Computed values

α-cristobalite SiO2(101) slab with 4.9 single Si–OH groups per square nanometer of surface, reaction O-SiMeCl2* + NH3 → O-SiMeCl(NH2)* + HCl (co-reactant's ligand exchange; following O-H* + SiMeCl3 → O-SiMeCl2* + HCl; the grafted Si is bonded to one O of the surface), periodic cell with a 1.63 nm² cross section; HSE06-D3(BJ)//r²SCAN+rVV10 (remark: r2SCAN+rVV10 missed its lab check on barriers); transition-state energy above the adsorbed reactants: 0.75 eV; ΔE‡ relative to separated reactants: 0.03 eV; Ea,rev from an intermediate: 0.50 eV; overall barrier Eb (biggest climb from any state to a downstream state, up to and including desorption): 0.90 eV
organosilicate glass (SiCOH) with 25% of its bridges as Si-CH2-Si (Si32C16O48H32 model), reaction Si-C + CH3OH → Si-OCH3 + H-C of one molecule with one Si-C bond, scission of a representative 1.86 Å bond, with 2 O and 2 C around the attacked silicon and 2 H and 2 Si around the leaving carbon, whose other bonds lie 108°, 110° and 118° from it; PBE0-D3(BJ) on r²SCAN+rVV10 geometries (remark: not checked against measurements; the glass is a bond-switching model); initial-state energy (molecule next to the bond) referenced to the free gas and the bare glass: -0.63 eV
Ta(CH3)3Cl2 adsorbed on Al-terminated Al3Ta(110) precovered with 7.2 CH3 per nm², 1.4 nm² cell; rev-vdW-DF2 (remark: the layer has a lower arrangement that the search missed); q_Bader(ads): -0.01 e; adsorption-induced work function change: -0.25 eV; largest harmonic frequency of the adsorbed species: 3035 cm-1
dangling bond of O3≡Si• type near the Si(001)/SiO2 interface, 3.1 Å into the amorphous SiO2 from interface 1, total charge 0, reaction: Si-Cl + H2O → Si-OH + HCl; RPBE (remark: one path at one site in one model; the top is that of the reactants' approach, before the bond breaks; not checked against measurements); energy of the transition state with respect to a lone neutral passivated site and a free H2O molecule: 1.23 eV
otherwise passivated Si(110):H surface, reaction AsH2* + H* → AsH* + H2(g) (elimination from an adsorbed fragment; the group's H leaves with the other site's H) at two bonded surface atoms (Ge-AsH2 and Ge-H), periodic cell with a 1.25 nm² cross section; HSE06-D3(BJ)//r²SCAN+rVV10 (remark: not checked against measurements; the path's product lies well above the lowest); reaction energy to the separated products: 1.84 eV; reaction energy with the products still adsorbed: 1.77 eV; energy of desorption of the volatile reaction product: 0.07 eV
hydroxylated bixbyite In2O3(111), with 3.4 bridging OH per nm², reaction O-H* + O-In(NMe2)2* → (O)2In(NMe2)* + HNMe2 (later ligand exchange; following O-H* + In(NMe2)3 → O-In(NMe2)2* + HNMe2; the grafted In is bonded to two O of the surface), 1.78 nm² cell; rev-vdW-DF2//r²SCAN+rVV10 (remark: r2SCAN+rVV10 missed its lab check on barriers); activation energy: 0.03 eV; activation energy of the reverse reaction starting from the adsorbed products: 0.08 eV
hydroxylated monoclinic HfO2(001), with 7.6 bridging OH per nm², F atom (in C4HF6; bonded to C; F-C 1.36 Å; one of 3 alike) of reacted hexafluorobutadiene (turned into C4HF6 (with H from the slab, on Hf and O)), coverage 0.95 per nm²; r²SCAN on r²SCAN+rVV10 geometries (remark: other products may be lower); Bader effective charge of fluorine in the ground state: -0.67 e; final-state partial charge on F from Bader analysis, including the charge of the core hole: 0.06 e; adsorbate's uptake of Bader electrons in response to core ionisation (overstates the charge transfer): 0.20; range of initial-state F 1s core-level shifts among like atoms (max − min): 0.09 eV
4H-silicon carbide, ruthenium substitutional on silicon, polytype 4H, h site of the Si sublattice, defect charge +1, spin moment 1 μB, 1×10²⁰ defects per cm³, excluding scattering by free carriers; r²SCAN + T-matrix and Boltzmann transport (remark: this method missed its lab check on dopants that give free carriers; the defect's scattering is probably a little low; leaves out scattering by the defect's spin or reorientation; rough, as its electronic state depends on the k-points; sensitive to a small gap between the defect's levels); avg. phonon-defect relaxation rate 1/τ_def (f = 2 THz): 0.87 ns⁻¹; avg. phonon-defect relaxation rate 1/τ_def (f = 3 THz): 9.6 ns⁻¹; avg. phonon-defect relaxation rate 1/τ_def (f = 4 THz): 270 ns⁻¹; avg. phonon-defect relaxation rate 1/τ_def (f = 6 THz): 160 ns⁻¹; avg. phonon-defect relaxation rate 1/τ_def (f = 8 THz): 75 ns⁻¹; avg. phonon-defect relaxation rate 1/τ_def (f = 12 THz): 88 ns⁻¹
gas-phase oxidative addition of CH4 to Ir(CH2CHCH2)(CO)3 to form IrH(CH2CHCH2)(CH3)(CO)3; PW6B95-D3(BJ)//ωB97X-D3(BJ) (remark: the same calculation in ωB97M-V missed its lab check on transition metals' reaction enthalpies); enthalpy change from reactants to products at 298 K: 80.4 kJ/mol
Pt in hcp Ru at the symmetric tilt grain boundary with boundary plane (11-22) and rotation axis [1-100], on the Ru site under the strongest compression, 1 solute/0.95 nm²; DFT (r2SCAN) (remark: this method missed its lab check); solute segregation energy, referenced to a substitutional site in bulk Ru (negative values favour segregation): -0.01 eV
a-In–Ga–Zn–O with cation ratio In:Ga:Zn = 1:4:1, Zn atom (bonded to 4 O; 3.14 Å from the defect) at an O vacancy (charge 0; the missing O was bonded to 3 Ga; nearest metals Ga at 1.2 Å, Ga at 1.7 Å, Ga at 3.0 Å, Zn at 3.1 Å and Ga at 3.5 Å); DFT (r2SCAN) (remark: such values missed their lab check; a learned potential made the glass); ⁶⁷Zn NQCC (C_Q): -33.2 MHz; quadrupolar asymmetry parameter ηQ: 0.62
V at the coincidence interface of Rh(111) with Al-terminated α-Al2O3(0001), one solute atom per 0.75 nm², matched at 3:1 surface cells, rotated by 30°, Al2O3 strained by -2.2% and -2.2%; RPBE (remark: not checked against measurements; an idealized interface, with no sites tried inside the Al2O3; the cell's two interfaces act on each other across the thin layer); lowest segregation energy, referenced to a substitutional site in bulk Rh (negative values favour segregation): -0.36 eV
tetragonal Ru2Al3 in I4/mmm, tetragonal, rhodium diffusing by the vacancy mechanism, on the Ru sublattice, in a pair with one Ru vacancy; DFT (r2SCAN) (remark: not checked against measurements); Eb(solute–vacancy), with Eb > 0 for attraction: 0.07 eV
Re diffusion along the Σ3 (112)[1-10] symmetric tilt grain boundary in bcc Mo; DFT (r2SCAN) (remark: this method missed its lab check); substitutional rhenium energy relative to the most stable rhenium state there: 0.00 eV; relative stability of the Re_Mo–V_Mo pair (energy above the most stable Re state there): 2.60 eV
near-interface Si dangling bond with three Si back-bonds at HfSiO4/Si(001), 0.6 Å into the Si from interface 1, the upper (001) face of Si against HfSiO4, total charge 0, reaction: Si-H + HF → Si-F + H2; DFT (r2SCAN) (remark: one path at one site in one model; not checked against measurements); E_rel of the initial state (ref. charge-neutral passivated site alone and free HF): -0.40 eV; energy of the transition state with respect to a lone neutral passivated site and a free HF molecule: 0.90 eV; energy of the final configuration relative to an isolated uncharged passivated centre and one HF molecule in vacuum: -0.69 eV; E(separated products) − E(separated reactants): -0.83 eV
a-InGaO (In:Ga = 2:1), In atom (with a share of the trapped electrons; neighbours O at 2.14, 2.15, 2.24, 2.37 and 2.50 Å; nearest metal In at 2.77 Å; 2.98 Å from the defect) at interstitial H (charge -1; as a hydroxyl; nearest metals Ga at 2.4 Å, In at 2.7 Å, In at 2.8 Å, Ga at 2.8 Å and In at 3.0 Å); LAK on r²SCAN geometries (remark: such values missed their lab check, which had only other elements; a learned potential made the glass; it may ionize in a larger cell; metals trap two of the electrons, and in HSE06 such forms are almost never as stable as charge +1); indium-115 quadrupolar coupling C_Q: -234 MHz; quadrupolar asymmetry parameter ηQ: 0.16
the aqueous cleavage of the Ge-Si bond of GeH(SiH3)F-SiH3 (a cluster model of SiGe) by OH⁻, 3 further explicit waters, etchant at 1 mol/L, associative path; ωB97M-V/SMD//B3LYP-D4 (remark: this method missed its lab check; the change with temperature is unreliable; ωB97M-V's barriers for Ge and SiGe are far above those from measured etch rates); maximum Gibbs energy rise from the reactants or any minimum to a later transition state at 80 °C: 110.3 kJ/mol; per-bond log10 TST rate (rate in s⁻¹) for 1 M etchant at T = 80 °C: -3.4
Al-doped zinc-blende ZnO (8.33% of cation sites) with 4.17% compensating cation vacancies, cell and ions relaxed to zero stress, single Zn42Al4O48 SQS cell; DFT (r2SCAN); lattice parameter a: 4.532 Å
clean rutile SnO2(110), surface O atom (bonded to H and 2 Sn; level with the adsorbate-free surface's top heavy atom) beside reacted HCOOH (split into CHO2 (on Sn) and H (on O)), surface concentration Γ = 0.78 nm⁻²; r²SCAN+rVV10 (remark: other products may be lower); O-H bond distance: 0.96 Å; shortest O–Sn bond length: 2.12 Å; longest O-Sn bond distance: 2.13 Å
fluorinated m-ZrO2(-111), F areal density 18.0 × 10¹⁴ cm⁻², reaction Zr* + F* + Sn(acac)2(g) → Zr(acac)* + SnF(acac)(g) at a top Zr atom (originally bonded to 6 F; already out on the surface, 6.4 Å from its lattice site), rebuilt surface, 1.33 nm² simulation cell; RPBE//r²SCAN+rVV10 (remark: not checked against measurements; includes a rearrangement of the surface; the surface has many rebuilt forms, and lower ones may exist; the surface is metastable, as it has a lower form); ligand-uptake reaction energy: -0.05 eV
Ta–O bond cleavage in TaO(OH)2-OTaO(OH)2 (a cluster model of Ta2O5) by OH⁻ in aqueous solution, hydrolytic pathway, 1 M etchant, 2 added explicit waters; PBE0-D3(BJ)/SMD//B3LYP-D4 (remark: this method missed its lab check; includes the metal's uptake of water; the metal may hold too few waters; forms with a further bridge, which can be much lower, were left out); Gibbs energy change ΔG for forming the prereaction complex from the separated reactants at 25 °C: -104.2 kJ/mol; Gibbs energy ΔG of the post-reactive complex relative to the reactants at infinite separation (25 °C): -62.4 kJ/mol
HCO on CH2CHCH2-precovered Rh(211) (2.8 CH2CHCH2/nm²), simulation cell of 1.07 nm² in the surface plane; rev-vdW-DF2 (remark: this method missed its lab check on clean surfaces; an adsorbed state may be short-lived); E_form (ref. CH4(g), H2O(g), H2(g)): 1.22 eV; ΔΔE_ads vs. clean surface (positive = weaker binding): 0.22 eV
pristine Si(001)(2×1), band of the symmetric Si-Cl stretch of Cl bonded to Si (mixed with the Ge-Si stretch of Si bonded to three Cl and Ge; one mode per cell) at the reacting site after the step SiHCl3(g) → SiCl3* + H* (at the two atoms of one dimer (bare Ge and bare Ge)), lateral cell size 2.4 nm²; DFT (PBEsol) (remark: not checked against measurements; the product may have lower forms; rough, from few k-points); IR intensity per cell summed over both in-plane directions: 210 km/mol
β-silicon nitride, carbon substitutional on silicon, total magnetic moment 1 μB for q = -3 and 0 μB for q = -4; hybrid DFT (HSE06) (remark: one charge is never the lowest (negative U); it has rearranged away from the named sites; the same atoms are lower as another defect; an unsure charge correction; such values missed their lab check); photoluminescence linewidth at 0 K for recombination of a valence-band hole with the defect in charge state -4: 0.63 eV